compound & symmetry & system & functional & V/N [A^3/atom] \\
\hline
Ga2VTa & Amm2 & +1.6% biaxial strain in the (001) plane & rev-vdW-DF2 & 16 \\
CrZr5 & Cmmm & - & DFT (r2SCAN) & 22 \\
Sn3Rh2IrMn3Ti3 & Imm2 & - & hybrid DFT (HSE06) & 15 \\
Mg2Hf4CN & P-3m1 & - & optB86b-vdW & 18 \\
Ba4Zr3PbO12 & Im-3m & +0.8% uniaxial strain along [111] & r2SCAN+rVV10 & 15 \\
Sr2IBr3 & P-4m2 & - & DFT (PBEsol) & 35 \\
PdTl2Cl3Br & Amm2 & -0.8% uniaxial strain along [001] & DFT (PBEsol) & 30 \\
Pd2CdCa2 & C2/m & - & DFT (r2SCAN) & 23 \\
Ga2Al2As3Bi & Cmm2 & - & DFT (r2SCAN) & 25 \\
Mo3Ti3Ge2Si & P-62m & +2% uniaxial strain along [0001] & hybrid DFT (HSE06) & 15 \\
AgCuHgSnTe4 & I-4 & at 4 GPa & DFT (r2SCAN) & 30 \\
Ca4AuZn & P4/mmm & - & optB88-vdW & 30 \\